Computed values

compound & symmetry & functional & result \\
\hline
BaAgBi$_2$ & P4/nmm & r2SCAN+rVV10 & absorption cross section per unit volume of a small sphere in water from 400 to 700 nm 22 μm²/μm³; absorption cross section per unit volume of a small sphere in water from 700 to 1350 nm 7.2 μm²/μm³ \\
AuGaAl & P4$_2$/mmc & DFT (r2SCAN) & plasma frequency ω$_p$ 7.78 eV; Fermi velocity v$_F$ (rms) 12.3 ×10⁵ m/s; bulk resistivity × electron mean free path 10.6 ×10⁻¹⁶ Ω m²; lowest Drude plasma frequency 7.59 eV; maximum plasma energy ħω_p 7.87 eV; product of resistivity and electron mean free path along the most favourable axis 10.3 ×10⁻¹⁶ Ω m² \\
NaNpPo$_2$ & R-3m & hybrid DFT (HSE06) & theoretical bandgap 0.94 eV \\
Ba$_3$SrRh$_2$O$_9$ & P-3m1 & DFT (r2SCAN) & DOS at E$_F$ 0.22 per eV per atom \\
double perovskite Cs$_2$CuSbBr$_6$ & - & r2SCAN+rVV10 & cesium 5p occupation number per atom 6.0; band center ε_5p − E$_{VBM}$ of occupied Cs states -8.45 eV; copper 3d occupation number per atom 9.8; band center ε_3d − E$_{VBM}$ of occupied Cu states -1.55 eV; antimony 5s occupation number per atom 1.9; band center ε_5s − E$_{VBM}$ of occupied Sb states -8.86 eV \\
UGeMoO$_6$ & P4$_2$nm & r2SCAN+U & magnetization 0.43 T \\
HgH & Fddd & r2SCAN+rVV10 & ε″ (interband, 0.5 eV) 0.10; ε″ (interband, 0.75 eV) 0.17; ε″ (interband, 1 eV) 2.7; ε″ (interband, 1.25 eV) 14; ε″ (interband, 1.5 eV) 17; ε″ (interband, 2 eV) 19 \\
Sr$_2$Pd$_4$Zn$_3$In & P-4m2 & DFT (r2SCAN) & absorption cross section per unit volume of a small sphere in water from 400 to 700 nm 30 μm²/μm³; absorption cross section per unit volume of a small sphere in water from 700 to 1350 nm 4.5 μm²/μm³ \\
Rb$_2$Pm$_2$HfSe$_6$ & C2/m & r2SCAN+rVV10 & NN Hf–Se separation 2.70 Å; NN Pm–Se separation 2.92 Å; NN Rb–Se separation 3.39 Å \\
Ni4CoFeS8 & F-43m & DFT (r2SCAN) & Curie point 662 K; mean-field transition temperature T$_{MF}$ 793 K; Curie–Weiss θ 764 K; magnon bandwidth W 261 meV \\
Y3Sc2In3 & Immm & DFT (r2SCAN) & DOS at E$_F$ 0.83 per eV per atom \\
Mg$_3$RhIr$_2$Sn$_3$ & P-62m & DFT (r2SCAN) & ε″ (interband, 0.5 eV) 64; ε″ (interband, 0.75 eV) 50; ε″ (interband, 1 eV) 36; ε″ (interband, 1.25 eV) 27; ε″ (interband, 1.5 eV) 18; ε″ (interband, 2 eV) 13 \\
Sm(HSeO$_3$)(SeO$_3$)·2H$_2$O & P2$_1$2$_1$2$_1$ & r2SCAN+rVV10 & samarium 5d occupation number per atom 1.2; band center ε_5d − E$_{VBM}$ of occupied Sm states -3.25 eV; hydrogen 1s occupation number per atom 0.4; band center ε_1s − E$_{VBM}$ of occupied H states -6.60 eV; selenium 4p occupation number per atom 2.1; band center ε_4p − E$_{VBM}$ of occupied Se states -4.59 eV \\
Sc$_4$Fe$_2$Ga$_5$ & P2/m & DFT (r2SCAN) & largest on-site spin moment (sphere-integrated) 2.24 μ_B \\
Li$_6$Zr$_6$HCl$_{18}$ & P1 & DFT (r2SCAN) & NN Zr–H separation 2.15 Å; NN Li–Cl separation 2.42 Å; NN Zr–Cl separation 2.55 Å \\
LuPoBr & Pmmn & r2SCAN shifted to the HSE06 gap + SOC & long-wavelength refractive index 2.61; ion-clamped dielectric constant 6.83; refractive index at a wavelength of 589 nm 3.27; optical birefringence (λ → ∞) 0.501; optical anisotropy Δn (589 nm) 1.226; optical absorption edge at 1 μm⁻¹ (direct transitions only) 2.03 eV \\
Ce1 Cs1 F6 Rb2 & P2_1/c & r2SCAN+U & formation enthalpy -3.52 eV per atom \\
HfFeIrAl & F-43m & DFT (r2SCAN) & elastic modulus c$_{11}$ 378 GPa; elastic modulus c$_{12}$ 135 GPa; elastic modulus c$_{44}$ 133 GPa \\
ScIr$_3$Si$_7$ & R-3c & DFT (r2SCAN) & Sc 3d partial density of states at the Fermi level per eV per Sc atom 0.091; Ir 5d partial density of states at the Fermi level per eV per Ir atom 0.029; Si 3p partial density of states at the Fermi level per eV per Si atom 0.020 \\
CoNi$_2$Zn & Pmmm & DFT (r2SCAN) & m(Co) 2.02 μ_B; m(Ni) 0.51 μ_B \\
Pd$_3$Cu$_2$Zn & P-3m1 & DFT (r2SCAN) & DOS at E$_F$ 0.20 per eV per atom \\
YAu$_2$Zn$_5$ & Immm & DFT (r2SCAN) & rigidity modulus 30.0 GPa; Young modulus 81.7 GPa; Poisson ratio 0.36; density ρ 9.56 g/cm³; bulk modulus 94.6 GPa; universal anisotropy index (5G_V/G$_R$ + K$_V$/K$_R$ − 6) 1.2 \\
C$_{13}$H$_{13}$N$_5$O$_6$ & P-1 & r2SCAN+rVV10 shifted to the HSE06 gap & theoretical absorption edge offset above E$_g$ 0.05 eV; optical absorption edge at 10 μm⁻¹ (direct transitions only) 3.12 eV; optical absorption coefficient for vertical transitions at a wavelength of 589 nm 0.00 per μm; ideal PCE at 0.5 μm absorber thickness (direct transitions only) 2.7 % \\
IrCu$_2$Zn$_5$ & I4/mmm & DFT (r2SCAN) & average Bader charge of Ir -1.05 e; average Bader charge of Cu -0.17 e; average Bader charge of Zn 0.28 e \\
Ba$_2$InF$_8$ & P-1 & DFT (r2SCAN) & conduction-band density-of-states effective mass 15 m_e; effective DOS N$_c$ (T = 300 K) 1.4e+21 cm^-3; energy of the next same-spin conduction band above the lowest conduction band 4.59 eV; exchange splitting between the conduction band minima of the two spin channels 4.64 eV; effective mass of holes 6.8 m_e; hole density-of-states effective mass 9.6 m_e \\
Nb$_6$RhGa & Pm-3 & DFT (r2SCAN) & average Bader charge of Nb 0.45 e; average Bader charge of Rh -1.73 e; average Bader charge of Ga -0.94 e \\
Li$_2$MnRuO$_6$ & C2 & hybrid DFT (HSE06) & theoretical direct band gap 1.60 eV \\
Cr2TiSe4 & C2/m & DFT (r2SCAN) & Ti quadrupolar coupling constant C$_Q$ (absolute value) 15.7 MHz; frequency of the uppermost Ti NQR line 3.09 MHz \\
In$_2$BiSb & I-42d & r2SCAN+rVV10 & mean atomic volume 36.2 Å^3/atom \\
Zr$_2$ON$_2$ & P1 & r2SCAN + SOC & spin-splitting energy ΔE (VB) 3 meV; CB spin splitting 0.00 meV \\
K4FeP2S8 & P-1 & r2SCAN+rVV10 & potassium 3p occupation number per atom 6.0; band center ε_3p − E$_{VBM}$ of occupied K states -13.73 eV; iron 3d occupation number per atom 6.6; band center ε_3d − E$_{VBM}$ of occupied Fe states -1.54 eV; phosphorus 3p occupation number per atom 2.8; sulfur 3p occupation number per atom 4.8 \\
BaLa$_2$Pt$_9$ & R-3m & DFT (r2SCAN) & average atomic basin volume of barium from Bader analysis 21.9 Å^3; average atomic basin volume of lanthanum from Bader analysis 19.6 Å^3; average atomic basin volume of platinum from Bader analysis 19.4 Å^3 \\